Computed values

compound & case & functional & remark & result \\
\hline
free-standing (100)-oriented anatase TiO$_{2}$ film (I41/amd, 6 cation layers thick) & without adsorbed species & r2SCAN+rVV10 & not checked against measurements & average bond length of 2-fold coordinated surface O 1.83 Å; mean QTAIM charge of surface O with 2 nearest-neighbour cations -1.03 e; average bond length of 3-fold coordinated surface O 1.99 Å; mean QTAIM charge of surface O with 3 nearest-neighbour cations -1.25 e \\
unsupported 5-cation-layer Hf$_{0.5}$Zr$_{0.5}$O$_{2}$ (101) slab cleaved from the tetragonal P42/nmc phase & Miller indices referred to a 3.6 × 3.6 × 5.2 Å cell, alternating Hf and Zr planes, 1×2 supercell, clean surfaces & r2SCAN+rVV10 & not checked against measurements & average bond length of 2-fold coordinated O at the surface with the lower vacuum level 2.03 Å; mean net Bader charge of O with 2 nearest-neighbor cations at the face with the lower E$_{vac}$ -1.27 e; average bond length of 3-fold coordinated O at the surface with the lower vacuum level 2.19 Å; mean net Bader charge of O with 3 nearest-neighbor cations at the face with the lower E$_{vac}$ -1.34 e; average bond length of 4-fold coordinated O at the surface with the lower vacuum level 2.20 Å; mean net Bader charge of O with 4 nearest-neighbor cations at the face with the lower E$_{vac}$ -1.34 e \\